formula & case & functional & remark & Arrhenius activation energy of desorption of the gaseous product (250 °C) [eV] & log10 of the rate constant of desorption of the gaseous product in s⁻¹ (250 °C) \\
\hline
non-crystalline HfO$_{2}$ with 6.7 surface OH groups per square nanometer & reaction [C6H6N]* + Hf(OiPr)4 → OiPr* + [C6H6N]Hf(OiPr)3 (Hf(OiPr)4 = tetraisopropoxohafnium) at a full inhibitor layer of aniline (bound by aniline + OH* → C6H6N* + H2O; 4.2 per nm²), in-plane cell area 1.19 nm², pressure of the gas 10 Pa & transition-state theory on optB88-vdW//r2SCAN+rVV10 & not checked against measurements; one patch of a glass that a learned potential made; the separated products may be too high; with estimated vibrations & 1.40 & 6.8 \\